## CH3N adsorbed on Si-terminated hexagonal MoSi2(10-11)
optB88-vdW//rev-vdW-DF2 results
remark: the same calculation in rev-vdW-DF2 missed its lab check
formation energy relative to CH₄(g), NH₃(g) and H₂(g): 0.06 eV

## adsorbed PF on Si-terminated CoSi₂(111)
r2SCAN+rVV10//rev-vdW-DF2 results
remark: the same calculation in rev-vdW-DF2 missed its lab check
formation energy relative to HF(g), PH₃(g) and H₂(g): -1.14 eV